Calculations on Mg2CdZnS4 in Cm with MACE-MPA-0 (machine-learned potential) yield a formation energy per atom of -1.07 eV/atom.
With SevenNet-l3i5 (machine-learned potential), we obtain for the Ba-Pt-In compound BaPtIn3 in I4mm a formation energy per atom of -0.57 eV/atom.